Calculated properties

Task: estimate the PBE0-D3(BJ)//ωB97X-D3(BJ) result for the gas-phase dissociative ionization e⁻ + Si(OH)(OMe)2 → Si(OMe)2 + OH⁺ + 2 e⁻ (remark: not checked against measurements).
Answer: thermochemical threshold energy at 0 K 16.35 eV

Task: estimate the HSE06 ΔSCF on r2SCAN+rVV10 geometries result for a surface O atom (bonded to 3 Hf; 3.9 Å below the adsorbate-free surface's top heavy atom) beside reacted HCl (split into Cl (on Hf) and H (on O)) on amorphous HfO2 surface at a coverage of 6.7 OH per nm² (coverage 0.84 per nm²) (remark: its lab check passed, but had no case like this; one small patch, and a learned potential made the glass; other products may be lower).
Answer: core-level O 1s binding energy (from the vacuum level of the adsorbate-free surface, calibrated to one measured line) 534.24 eV and core-level O 1s binding-energy shift (relative to the substrate's own line) -0.11 eV

Task: estimate the PBEsol on rescaled r2SCAN geometries result for an unsupported Ø 1.26 nm nanowire with [001] axial orientation, made of nickel monosilicide [Pnma, orthorhombic] (58 atoms per repeat, as Ni29Si29) (remark: partly reconstructed from the ideal cut).
Answer: density of states at the Fermi level 0.392 states/(eV atom)

Task: estimate the PBEsol ΔSCF on r2SCAN+rVV10 geometries result for a C atom (in C6H6N; bonded to N and 2 C) of the adsorbed product of the step OH* + aniline → NHPh* + H2O on hydroxyl-terminated bixbyite In2O3(111) with 3.4 bridging OH groups per square nanometer (coverage 0.56 per nm²) (remark: not checked against measurements; the product may have lower forms).
Answer: core-level C 1s binding-energy shift (relative to C bonded to N and 2 C in gaseous aniline) -1.42 eV